Formula, Symmetry, Case, Theory, Remark, Result
MgNiSi, "Pnma, no. 62", -, PBEsol, -, elastic Debye temperature 494.6 K
Ba2Ga6SiGe, Amm2, -, PET-OMat-S (machine-learned potential), -, volume 23.1 Å³/atom
(010) AgITe surface, "C2/m, no. 12", 4.2-Å-thick slab, HSE06, -, electron affinity 4.93 eV
Mo4S8Se2Ti, -, "neutral Ti antisite on the Mo site (site 2 of 4) in a sheet, 30-atom simulation cell, with respect to the elemental phases", r2SCAN+SOC, doubtful: it includes the strain energy of another functional's geometry, formation energy -0.87 eV
BaLaAgS3, Cmcm, "Br substituting for S (5-fold site), 1 in 18", optB88-vdW, doubtful: it includes the strain energy of another functional's geometry, substitution energy 0.68 eV
Au2CaGa2Zn2, "R-3m, no. 166", -, PET-OMat-S (machine-learned potential), -, shear modulus (Hill average) 14.81 GPa; Young's modulus (Hill average) 41.36 GPa; elastic constant C11 123.9 GPa; elastic constant C12 74.66 GPa; elastic constant C13 44.78 GPa; elastic constant C33 68.17 GPa
Br2CoCrS2, "P21/m, no. 11", "nanosheet, 1-layer slab", r2SCAN+rVV10, -, electron affinity 5.68 eV
LaSiZn, "P-6m2, no. 187", "Li atom occupying a Zn lattice site, substituted fraction x = 1/8", PBEsol, -, substitution energy 0.68 eV
Ti6N, P-31m, "C substituting for N, 1 in 4", PBEsol, -, density of states within about 0.4 eV of the Fermi level 0.984 states/eV per atom
OZr2, "Pnnm, no. 58", -, OFR2, doubtful: it includes the strain energy of another functional's geometry, formation energy -1.91 eV/atom
Fe2GePY, "I4mm, no. 107", -, HSE06, -, density of states within about 0.4 eV of the Fermi level 0.328 states/eV per atom
anti-ThCr2Si2-type BiGd2O2, -, "Ta atom occupying a Gd lattice site, doped with 10% tantalum", PBEsol, -, density of states within about 0.4 eV of the Fermi level 0.538 states/eV per atom; spin polarisation near the Fermi level -61.73 %; net spin moment of the cell 62.41 μB; largest spin moment on one atom 6.822 μB
CoNiTiZn, "F-43m, no. 216", -, PBEsol, -, density of states within about 0.2 eV of the Fermi level 0.872 states/eV per atom; mean Fermi velocity 2.752 10⁵ m/s
CrNb2Ru3, "R-3m, no. 166", -, PET-OMat-S (machine-learned potential), -, bulk modulus 231 GPa
CoMn2Si, "Pmmm, no. 47", "Ge atom occupying a Si lattice site, substituted fraction x = 1/8", PBEsol+DMFT, -, largest lasting moment of a d shell in the paramagnet 2.872 μB; largest instantaneous moment of a d shell 3.184 μB
Al2CaZn2, "I4/mmm, no. 139", -, PBEsol, -, volume 18.7 Å³/atom
Bi4Pt2Rh, "C2/m, no. 12", -, PBEsol, -, elastic Debye temperature 186.0 K
(010) CdHg2S3 surface, "Cc, no. 9", 12.4-Å-thick slab, PBEsol+D3(BJ), -, ionization energy 5.63 eV
(100) CuO2Rb surface, "Cmcm, no. 63", 9.7-Å-thick slab, vdW-DF3-opt2, -, ionization energy 3.61 eV
(110) Cu4PdZn5 surface, "P4/mmm, no. 123", 8.3-Å-thick slab, PBEsol, doubtful, density of states within about 0.2 eV of the Fermi level 0.412 states/eV per atom
Co2RhSc3, "P4/mmm, no. 123", -, PBEsol, doubtful, density of states within about 0.2 eV of the Fermi level 0.413 states/eV per atom
Al3HfZr12, "P4/mmm, no. 123", "neutral Zr vacancy (site 1 of 5), supercell size: 32 atoms", r2SCAN+SOC, -, density of states within about 0.4 eV of the Fermi level 1.004 states/eV per atom
SnTi3, "Pm-3m, no. 221", "In atom occupying a Sn lattice site, substituted fraction x = 1/8", vdW-DF2, -, density of states within about 0.4 eV of the Fermi level 1.636 states/eV per atom
CoCuNi, "P4mm, no. 99", -, HSE06, -, density of states within about 0.2 eV of the Fermi level 0.298 states/eV per atom; spin polarisation near the Fermi level -30.37 %; largest spin moment on one atom 2.082 μB
MgV2O2F8, C2/m, -, rVV10, -, formation energy -3.01 eV/atom
InBiO2, -, "(10-10) film, about 9 Å thick (on the ordered crystal's own axes), with Sb for the outermost Bi", HSE06, doubtful, work function 4.33 eV
AgAuPdSn2, "P3m1, no. 156", -, r2SCAN-L, -, calculated band gap 0.00 eV
AuNbV, "Cmmm, no. 65", -, PET-OMat-S (machine-learned potential), -, formation energy -0.05 eV/atom
Ba2CaGa2P4, "C2/m, no. 12", -, HSE06, -, formation energy -0.97 eV/atom
(010) Mg2Pb2Se3Te surface, "P1, no. 1", 10.4-Å-thick slab, r²SCAN, doubtful: the cell's symmetry or starting geometry may have kept it from a lower structure, calculated smallest direct gap 1.355 eV
AgIn2NaTe4, "I-42m, no. 121", "Cd atom occupying an In lattice site, substituted fraction x = 1/8", HSE06, doubtful: it includes the strain energy of another functional's geometry, substitution energy 0.87 eV
AsLaRu2Si, "I4mm, no. 107", "neutral Si vacancy, 25-atom simulation cell, with respect to the elemental phases", r2SCAN+SOC, doubtful: it includes the strain energy of another functional's geometry, formation energy 4.37 eV